Formula; Symmetry; System; Method; Remark; Result; lab value
TiRh5 (100) surface; Cmmm; film 5.7 angstroms in thickness; PBEsol; -; surface energy γ 2.9 J/m^2; -
La3Mn2N5; Immm; (100) surface, 3.6 Å film; HISS; not the ground state; maximum site-projected spin moment 3.509 Bohr magnetons; -
ScSe2; -; Y dopant on a Sc site (Y_Sc) in a sheet, sublattice concentration 1/12; HSE06; -; electron affinity 4.0 eV; -
PdAuAg4 (100) surface; C2/m; film 17.0 angstroms in thickness; PBEsol; -; work function Φ 4.4 eV; -
Rb2InBiI6; R3; -; LDA; -; theoretical energy band gap 0.6 eV; -
N-phase NaNbO3; -; Hg dopant on a Na site (Hg_Na), sublattice concentration 1/8; HSE06; -; "theoretical maximum bandgap in the neighbourhood of the Fermi energy 2.638 eV; theoretical HOMO-LUMO gap 1.190 eV; total spin magnetic moment of the cell 1 Bohr magnetons; maximum site-projected spin moment 0.280 Bohr magnetons"; undoped NaNbO3 (Pbcm): band gap = 3.28 eV (approximate)
AgZn2GaS4 (100) surface; I-42m; film 11.0 angstroms in thickness; PBEsol; -; surface energy γ 0.8 J/m^2; -
Mg2ZnCdS4; Cm; -; PET-OMat-S (machine-learned potential); -; average volume per atom 23 Å^3/atom; -
ScAsTe (100) surface; P4/nmm; film 3.9 angstroms in thickness; LDA; doubtful: it includes the strain energy of another functional's geometry; surface energy γ 0.7 J/m^2; -
La3RhSe2; -; slab model of the (001) surface, slab thickness of about 9 Å, surface indexed in the ordered cell; PBEsol; -; "lattice parameter a 4.263 Å; mean nearest-neighbour distance 2.842 Å; height difference Δz between the highest and lowest atoms 6.154 Å"; -
NiPt; I41/amd; (001) surface, 7.6 Å film; LDA; -; net magnetization 0.4 μB/atom; -
CoGaGe; F-43m; -; HSE06; doubtful: it includes the strain energy of another functional's geometry; enthalpy of formation 0.0 eV per atom; -